First-principles data

α-cristobalite SiO2(101) with 4.9 single silanols per nm², reaction La-O-H* + InMe3 → La-O-InMe2* + CH4 (next cycle's ligand exchange; following O-H* + LaCp3 → O-La(C5H5)2* + CpH and then O-La(C5H5)2* + H2O → O-La(C5H5)(OH)* + CpH and then O-La(C5H5)(OH)* + H2O → O-La(OH)2* + CpH; the grafted La is bonded to two O and two OH of the surface), 1.63 nm² cell by HSE06-D3(BJ)//r2SCAN+rVV10 (remark: not checked against measurements; the reference surface relaxed to a lower form; the starting fragment isn't quite the equation's) => E(pre-reaction complex) − E(surface) − E(gas-phase reactant) -1.15 eV, ΔE from infinitely separated reactants to infinitely separated products -1.76 eV, ΔE_rxn from separated reactants to products still adsorbed on the surface -1.87 eV, energy of desorption of the volatile reaction product 0.11 eV
β-Si3N4(0001) with 6.0 NH2 and 6.0 NH per nm², etch step (*N)2(*NH)SiF + HF(g) → (*N)2SiF2···*NH2 (HF adding across the Si-N back bond (to *NH)), 1.50 nm² cell by ωB97M-V//r2SCAN+rVV10 with a CCSD(T) cluster correction (remark: not checked against measurements) => E_ads of the reactant prior to reaction (more negative = stronger binding) -0.64 eV, reaction energy referenced to the separated reactants 0.32 eV